Calculated properties

RPBE//rev-vdW-DF2 gives CHC adsorbed on Al/Ru-terminated RuAl(110) (remark: the same calculation in rev-vdW-DF2 missed its lab check) a formation energy ΔEf with respect to gaseous CH4 and H2 of 3.00 eV.
optB88-vdW//rev-vdW-DF2 predicts that atomic H adsorbed on Ru(0001) precovered with 1.9 cod per nm² (1.59 nm² cell, cod: 1,5-cyclooctadiene) (remark: the same calculation in rev-vdW-DF2 missed its lab check on clean surfaces) has an E_f [reference species: H2(g)] of -0.39 eV.
r²SCAN gives interstitial H near the interface of HfO2/SiO2 on Si(001) (6.5 Å into the Si from interface 1, the upper (001) face of Si against SiO2, bonded to 2 Si at charge +1, bonded to 1 Si at charge -1, Fermi level at the VBM of Si, against H2 molecules) (remark: one site in one model; its depth differs with its charge; not checked against measurements) a formation energy of the defect with charge q = -1 of 2.15 eV.
r²SCAN gives F on O's site in amorphous In-Ga-Zn oxide (In:Ga:Zn = 3:1:2) (at an O site originally bonded to In at 2.08 Å, In at 2.16 Å, In at 2.20 Å, In at 2.28 Å, Fermi level at the conduction band minimum, against ½F2 and ½O2) (remark: a learned potential made the glass; not checked against measurements; one site in one model) a formation energy at charge +1 of -0.92 eV.
r²SCAN+rVV10//rev-vdW-DF2 gives Hf(MeCp)2 adsorbed on Si-terminated HfSi(210) (axes b < c < a) (remark: the same calculation in rev-vdW-DF2 missed its lab check) a formation energy relative to Hf(s), CH4(g) and H2(g) of 11.21 eV.
rev-vdW-DF2 gives CH3O on PF3/Ir(111) at a precoverage of 2.9 PF3/nm² (supercell area of 1.03 nm²) (remark: this method missed its lab check on clean surfaces) a formation energy referenced to gas-phase CH4, H2O and H2 of 1.11 eV and a ΔΔE_ads vs. clean surface (positive = weaker binding) of -0.01 eV.
RPBE//rev-vdW-DF2 gives AlHBr adsorbed on Al-terminated D023-ZrAl3(110) (remark: the same calculation in rev-vdW-DF2 missed its lab check) a formation energy relative to Al(s) and HBr(g) of -1.59 eV.
rev-vdW-DF2 gives Rh(100) slab with adsorbed atomic P (remark: this method missed its lab check) a formation energy ΔEf with respect to gaseous PH3 and H2 of -2.98 eV.
r²SCAN predicts that a missing aluminum atom near the interface of Al0.5Ga0.5N coherently grown on GaN(0001) (4.1 Å into the Al0.5Ga0.5N from interface 1, the Ga face, (0001), of GaN against Al0.5Ga0.5N, at a site bonded to 4 N, Fermi level at the VBM of GaN, against fcc Al) (remark: one site in one model; the defect moves or rebonds away from this site; not converged with the cell's size; not checked against measurements) has a formation energy of the defect with charge q = +4 of 9.45 eV and a formation energy of the defect with charge q = +3 of 9.01 eV.
RPBE//rev-vdW-DF2 predicts that AlH(dmap) adsorbed on Ni(111) (dmap: 1-dimethylamino-2-propoxide) (remark: the same calculation in rev-vdW-DF2 missed its lab check; some starts fell apart, so it may be short-lived) has a ΔE_form, energy zero set by solid Al and CH4, H2O, NH3 and H2 gases of 5.29 eV.
HISS predicts that an As monovacancy near the interface of HfO2-capped, Ga-terminated GaAs(001) (4.7 Å into the GaAs from interface 1, the upper cation-terminated (001) face of GaAs against HfO2, at a site bonded to 4 Ga, Fermi level at the VBM of GaAs, against grey As) (remark: one site in one model; the defect moves or rebonds away from this site; not checked against measurements) has a formation energy of the defect with charge q = -3 of 7.53 eV.
HSE gives H interstitial in 1:1:1 (In:Ga:Mg) amorphous In-Ga-Mg oxide (mean over sites, Fermi level at the conduction band minimum, against ½H2) (remark: a learned potential made the glass; not checked against measurements) a formation energy at charge +1 of -0.26 eV and a DFE in charge state -1 (hydride only in charge state -1) of 0.81 eV.
rev-vdW-DF2 predicts that Co(tmeda)(C2H4)Cl adsorbed on Co(0001) (tmeda: tetramethylethylenediamine) (remark: this method missed its lab check; a bond is so stretched that an adsorbate may be little more than its pieces; some starts fell apart, so it may be short-lived) has a ΔE_form, energy zero set by solid Co and CH4, NH3, HCl and H2 gases of 5.27 eV.
optB88-vdW//rev-vdW-DF2 gives SiH2I adsorbed on Ru/Si-terminated CsCl-type RuSi(110) precovered with 12.3 O per nm² (supercell area of 0.97 nm²) (remark: the same calculation in rev-vdW-DF2 missed its lab check on clean surfaces; the surface itself rearranges; the layer rearranges into a lower form than its reference; an adsorbed state may be short-lived; the layer has a lower arrangement that the search missed; the search may have missed a lower arrangement of the layer; may include a further rebuilding of the surface) a formation energy referenced to gas-phase SiH4, HI and H2 of -1.32 eV and a ΔΔE_ads vs. clean surface (positive = weaker binding) of 0.94 eV.
HSE gives F on O's site in amorphous Ga-Zn oxide (Ga:Zn = 2:1) (mean over sites, Fermi level at the conduction band minimum, against ½F2 and ½O2) (remark: a learned potential made the glass; not checked against measurements) a formation energy at charge +1 of -0.06 eV and a formation energy at charge -1 of 0.46 eV.
optB88-vdW//rev-vdW-DF2 gives atomic H coadsorbed with Cp on Mo(321) (Cp preadsorbed at 2.4 per nm²) (supercell area of 1.67 nm²) (remark: the same calculation in rev-vdW-DF2 missed its lab check on clean surfaces; the layer has a lower arrangement that the search missed) an E_f [reference species: H2(g)] of -0.66 eV.
HSE predicts that V_Si near the interface of SiO2 on strain-relaxed Si0.25Ge0.75(001) (2.4 Å deep on the Si0.25Ge0.75 side of interface 1, 2 Ge + 2 Si nearest neighbours, EF = E_VBM(Si0.25Ge0.75), referenced to elemental Si) (remark: one site in one model; includes a wider rearrangement of the stack; not checked against measurements) has a formation energy of the defect with charge q = -1 of 3.33 eV.
r²SCAN+rVV10//rev-vdW-DF2 gives CH3CH(CH3)NCCH3 on the Al/Cu-terminated η2-CuAl(001) surface, with a the longest and b the shortest cell axis (remark: the same calculation in rev-vdW-DF2 missed its lab check) a formation energy referenced to gas-phase CH4, NH3 and H2 of 3.65 eV.
HISS gives hydrogen at an interstitial site near the junction of monoclinic-phase ZrO2(001) and amorphous SiO2 (0.1 Å into the amorphous SiO2 from interface 1, bonded to 1 O at charge +1, bonded to 1 Si + 1 Zr at charge -1, Fermi level at the VBM of monoclinic ZrO2, against H2 molecules) (remark: one site in one model; not checked against measurements) a formation energy of the defect with charge q = +1 of -4.39 eV and a formation energy of the defect with charge q = -1 of 5.99 eV.
RPBE//rev-vdW-DF2 gives AlH(CH3) on NiAl(110) with mixed Al/Ni termination and an iPr-dad precoverage of 1.2 per nm² (1.64 nm² cell, iPr-dad: 1,4-diisopropyl-1,4-diazabutadiene) (remark: the same calculation in rev-vdW-DF2 missed its lab check on clean surfaces) a formation energy relative to Al(s) and CH4(g) of 0.23 eV.
HSE06 (relaxed in HSE06) predicts that H interstitial in 4:1:1 (In:Sn:Zn) amorphous In-Sn-Zn oxide (mean over sites, Fermi level at the conduction band minimum, against ½H2) (remark: a learned potential made the glass; not checked against measurements; some of its traps are shallow in r2SCAN, and may ionise in a larger cell) has a formation energy at charge -1 of 0.92 eV.
HSE06 (relaxed in HSE06) gives interstitial Cl in amorphous In-Ga oxide (In:Ga = 1:2) (at a site where it rests at charge -1 as a chloride ion, with Cl bonded to In at 2.50 Å, In at 2.77 Å, Fermi level at the conduction band minimum, against ½Cl2) (remark: a learned potential made the glass; not checked against measurements; one site in one model; includes a lasting rearrangement of the glass) a formation energy at charge -1 of -0.47 eV.
r²SCAN predicts that an O vacancy near the interface of SiO2 on Si0.75Ge0.25(110) strained to Si (4.3 Å into the amorphous SiO2 from interface 1, at a site bonded to 2 Si, Fermi level at the VBM of Si0.75Ge0.25, against O2 molecules) (remark: one site in one model; not checked against measurements) has a formation energy of the defect with charge q = +2 of 9.36 eV, a formation energy of the defect with charge q = +1 of 8.49 eV and a formation energy of the defect with charge q = 0 of 5.59 eV.
RPBE//rev-vdW-DF2 predicts that Ta((CH3)3CN)(HN(CH3)2)(NH) adsorbed on N-terminated ε-TaN(10-11) (remark: the same calculation in rev-vdW-DF2 missed its lab check) has a formation energy (reference phases: Ta(s), CH4(g), NH3(g), H2(g)) of 3.28 eV.
RPBE//rev-vdW-DF2 predicts that CH3CHCH3 adsorbed on Ni/Si-terminated NiSi(010) (axes b < a < c) (remark: the same calculation in rev-vdW-DF2 missed its lab check) has a formation energy ΔEf with respect to gaseous CH4 and H2 of 2.00 eV.
optB88-vdW//rev-vdW-DF2 gives Ni(CH3CH(CH3)NC(CH3)NC(CH3)CH3) adsorbed on Al-terminated Ni2Al3(10-11) (remark: the same calculation in rev-vdW-DF2 missed its lab check) a formation energy (reference phases: Ni(s), CH4(g), NH3(g), H2(g)) of 4.29 eV.
HSE predicts that the Si-for-C substitution in the near-interface region of the SiO2/4H-SiC(1-100) stack (5.6 Å into the 4H-SiC from interface 1, at a site bonded to 4 Si, Fermi level at the VBM of 4H-SiC, against Si and graphite) (remark: one site in one model; not checked against measurements) has a formation energy of the defect with charge q = +2 of 4.20 eV, a formation energy of the defect with charge q = +1 of 4.13 eV and a formation energy of the defect with charge q = 0 of 4.55 eV.
HSE predicts that oxygen interstitial near the heterointerface of an amorphous ZrO2 film on amorphous Al2O3 (4.9 Å from interface 1 on the a-Al2O3 side, q = +2: 2 Al + 1 O neighbours, q = -2: 4 Al neighbours, EF = E_VBM(a-ZrO2), O2 molecule as reference) (remark: one site in one model; includes a wider rearrangement of the stack; not checked against measurements) has a formation energy of the defect with charge q = -2 of 4.94 eV.
optB88-vdW//rev-vdW-DF2 predicts that cyclo[C(CH2)CCHCHCH] adsorbed on Si-terminated PtSi(011) (axes b < a < c) precovered with 15.8 Si per nm² (supercell area of 1.58 nm²) (remark: the same calculation in rev-vdW-DF2 missed its lab check on clean surfaces; the surface itself rearranges; the search may have missed a lower arrangement of the layer) has a formation energy ΔEf with respect to gaseous CH4 and H2 of 5.61 eV and a ΔΔE_ads vs. clean surface (positive = weaker binding) of -0.45 eV.
optB88-vdW//rev-vdW-DF2 gives the cyclic fragment cyclo[CCH2CHCHCHCH2CH2CH] adsorbed at the Al/Cu-terminated (101) facet of θ-CuAl2 (remark: the same calculation in rev-vdW-DF2 missed its lab check) a formation energy ΔEf with respect to gaseous CH4 and H2 of 7.86 eV.
rev-vdW-DF2 predicts that SiH2I on the Co/Si-terminated (100) surface of CoSi at an initial Cl coverage of 8.5 atoms nm⁻² (supercell area of 1.17 nm²) (remark: this method missed its lab check on clean surfaces; the surface itself rearranges; the layer rearranges into a higher form than its reference, and a lower one may exist) has a formation energy referenced to gas-phase SiH4, HI and H2 of -0.52 eV and a ΔΔE_ads vs. clean surface (positive = weaker binding) of 2.21 eV.
r²SCAN gives Zn_Hf point defect close to the interface of amorphous HfO2 on amorphous InGaZnO4 (a-HfO2, 5.5 Å from interface 2, 7-fold O-coordinated site, EF = VBM of a-InGaZnO4, μ referenced to hcp Zn and hcp Hf) (remark: one site in one model; not checked against measurements) a formation energy of the defect with charge q = 0 of 9.37 eV, a formation energy of the defect with charge q = -1 of 10.42 eV and a formation energy of the defect with charge q = -2 of 11.11 eV.